At the RPBE//rev-vdW-DF2 level, the carbon-depositing step CC(CF$_3$)O* → CF$_3$CO* + C* on the (211) face of iridium (remark: not checked against measurements) shows a ΔE of reaction with adsorbates at infinite separation of -0.61 eV.

At the r²SCAN-D4//ωB97X-D3(BJ) level, the gas-phase conversion of TiI4 to Ti(SiHCl2)I3 via silylation by SiH2Cl2 with release of HI (remark: not checked against measurements) shows a singlet TS enthalpy relative to isolated reactants (T = 298 K) of 196.9 kJ/mol.

At the ωB97X-D3(BJ) level, gaseous CuH (name: copper monohydride) shows a R_Cu–H of 1.490 Å.

At the r2SCAN level, an O atom (bonded to 2 Ga and 1 Zn at 1.83 to 1.88 Å) in amorphous InGaZnO4 (defect-free, quenched sample 2) (remark: such values missed their lab check; a learned potential made the glass) shows an electric quadrupole coupling constant C_Q of the O-17 nucleus of 5.16 MHz and an asymmetry parameter of the nuclear quadrupole interaction of 0.31.

At the ωB97M-V//ωB97X-D3(BJ) level, gaseous Se(CF3)Cl (name: chloro(trifluoromethyl)selenium) shows a weight of Se-centered 4p orbitals in the vertical-ionization hole orbital of 75 %, a weight of Cl-centered 3p orbitals in the vertical-ionization hole orbital of 21 % and an RMS radius of the orbital vacated by vertical ionization of 1.6 Å.

According to r²SCAN on HSE06 geometries, a vacancy of Sr next to interstitial H in tetragonal SrTiO3 [I4/mcm] (charge 0, spin 1/2, about C1 symmetry, nucleus: O with 2 Ti at 1.88 to 2.09 Å and 2 Sr at 2.67 to 2.68 Å, 2.66 Å from the atom with the most spin) (remark: this charge is never the stable one; some of the distortion may be the host's own) has a nuclear quadrupole coupling constant of ¹⁷O of -1.67 MHz and a spin density integrated over the atom's Voronoi cell of 0.085 electrons.

At the PBEsol (partly with r²SCAN force constants) + T-matrix and Boltzmann transport level, As on In's site in zinc-blende InP [F-43m] (charge +2, no free-carrier scattering, 1e20 defects/cm³) (remark: the same calculation in r2SCAN missed its lab check on dopants that give free carriers; the defect's scattering is probably a little low) shows an average phonon-defect scattering rate at 0.5 THz due to force-constant changes only of 0.0082 ns⁻¹, an average phonon-defect scattering rate at 1 THz due to force-constant changes only of 0.26 ns⁻¹, an average phonon-defect scattering rate at 1.5 THz due to force-constant changes only of 12 ns⁻¹, an average phonon-defect scattering rate at 2 THz due to force-constant changes only of 61 ns⁻¹ and an average phonon-defect scattering rate at 3 THz due to force-constant changes only of 24 ns⁻¹.

At the r²SCAN+rVV10 level, N on S's site in free-standing monolayer WSSe (Janus 2H) (remark: such values missed their lab check) shows a (0/+) donor level above the valence band of -0.10 eV, a (0/+) donor level below the conduction band of 1.95 eV, an ε(+1/0) vs. vacuum of -5.77 eV, a (-/0) acceptor level above the valence band of 0.88 eV, a (-/0) acceptor level below the conduction band of 0.97 eV and an ε(0/-1) vs. vacuum of -4.79 eV.